First-principles data

We ran PBEsol on AgPbBr3 (Pm) (biaxially strained by +2.4% in the (001) plane, cell otherwise fixed) and found that its strain energy per atom is 5.741 meV per atom and its average in-plane normal stress (+ tensile, − compressive) is 0.998 GPa. When CuZnAs (P63mc) (+2.4% biaxial strain in the (11-20) plane) is calculated with HSE12s, the strain energy per atom is 7.103 meV per atom and the average in-plane normal stress (+ tensile, − compressive) is 2.410 GPa.